[RPBE//rev-vdW-DF2] surface reaction Rh(CH2CHCH2)2* + H* ⟶ Rh(CH2CHCH2)* + CH3CHCH2* on the Rh(211) slab (remark: this method puts whole depositions too far uphill): reaction energy for separately adsorbed reactants and products = -0.38 eV
[r²SCAN+rVV10//rev-vdW-DF2] AlI adsorbed on Mo(321) (remark: the same calculation in rev-vdW-DF2 missed its lab check): adsorption energy E_ads (negative = bound) = -4.69 eV, formation energy E_f with respect to solid aluminum and gaseous HI and H2 = -3.83 eV
[transition-state theory on rev-vdW-DF2//r²SCAN+rVV10] dried amorphous SiO2, with strained, exposed Si and 1.4 free OH per nm², (cyclopentadienyl)tris(dimethylamido)hafnium adsorbed, 1.45 nm² cell (remark: not checked against measurements; one patch of a glass that a learned potential made; the adsorbed molecule has a nearly broken bond; the slab has a lower form): Arrhenius activation energy for molecular desorption (250 °C) = 3.00 eV, common logarithm of k_des in s⁻¹ for the molecularly adsorbed species leaving intact at 150 °C = -12.5, common logarithm of k_des in s⁻¹ for the molecularly adsorbed species leaving intact at 250 °C = -5.7, common logarithm of k_des in s⁻¹ for the molecularly adsorbed species leaving intact at 350 °C = -1.0, common logarithm of k_des in s⁻¹ for the molecularly adsorbed species leaving intact at 450 °C = 2.3
[HSE06 on r²SCAN geometries] low-density a-InGaZnO4 model with ρ = 5.24 g·cm⁻³, O atom (bonded to 2 In and 1 Ga at 1.82 to 2.44 Å), no defects, quench #4 (remark: such values missed their lab check; a learned potential made the glass): ¹⁷O NMR quadrupolar coupling parameter C_Q = 6.23 MHz
[r²SCAN-D4//ωB97X-D3(BJ)] splitting of a free MoO2I molecule into neutral MoOI and O fragments (remark: not checked against measurements): D_0 = 6.47 eV
[r²SCAN+rVV10] bare Ru(0001), bis(acetylacetonato)dicarbonylruthenium adsorbed, 1.57 nm² cell (remark: the adsorbed molecule has a nearly broken bond): nearest-neighbor distance from the molecule's C to surface Ru = 2.04 angstrom, shortest Ru_mol···Ru_surf contact = 2.56 angstrom, nearest-neighbor distance from the molecule's O to surface Ru = 2.09 angstrom, maximum Ru-O bond strain in the molecule on adsorption = 116 %, net charge of the adsorbed molecule by Bader charge analysis = -1.45 e
[r²SCAN+rVV10 on rev-vdW-DF2 geometries] bare monoclinic HfO2(-111), ordered monolayer of the phosphonic acid C8H19O3P (R-PO(OH)2 → RPO3H* + H*, R = octyl, H* on a surface anion), 2.29 molecules per nm², 1 per cell (remark: not checked against measurements; protons moved, so the layer isn't quite the equation's product): per-molecule reaction energy ΔEr (from the uncoated surface and gaseous reactant, ΔEr < 0 favorable) = -4.54 eV
[ωB97X-D3(BJ)] gaseous IrCl(OH)⁺, singlet, cation of: chloro(hydroxo)iridium (remark: a ground state's spin is unsure): zero point energy (ZPE) = 0.388 eV
[r²SCAN+rVV10] otherwise H-covered Si(110), band of the scissor of SiH2 bonded to Cl and Ge (one mode per cell) at the reacting site after the step SiH2Cl2(g) → SiH2Cl* + Cl* (at two bonded surface atoms (bare Ge and bare Ge)), 1.3 nm² cell (remark: not checked against measurements; this method's intensities are noisy on Si and Ge, and weak ones by twofold or more; the product may have lower forms): infrared intensity per cell for polarization perpendicular to the surface = 3.8 km/mol
[r²SCAN on r²SCAN+rVV10 geometries] phosphosilicate glass with one P to eight Si (modelled as Si32P4O74), reaction P=O + NH3 → P(NH2)-OH of one molecule with one P=O bond, at one 1.45 Å bond picked for a low transition state, with the attacked P bonded to 4 O, and the double bond's O to 1 P (remark: not checked against measurements; the glass is a bond-switching model; other bonds change too): encounter complex energy relative to the infinitely separated molecule and glass = -0.27 eV
[B3LYP-D4/C-PCM with no outer waters] [Cu(C2H2N3)(H2O)4]⁺ cation in water, square pyramidal, doublet, ligand bound by 1 ring N; ligand, in any protonation state: 1,2,3-triazole: highest vibrational wavenumber in the harmonic approximation = 3836 cm-1
[LAK on r²SCAN geometries] amorphous 2:3:1 indium-gallium-zinc oxide, Ga atom (bonded to 4 O; 2.92 Å from the defect) at interstitial H (charge -1; as H on metal; nearest metals In at 1.8 Å, In at 2.1 Å, Ga at 2.9 Å, In at 3.0 Å and Ga at 3.4 Å) (remark: such values missed their lab check; a learned potential made the glass; usually not the lowest form at this charge): quadrupole interaction constant C_Q of the ⁷¹Ga nucleus = 12.3 MHz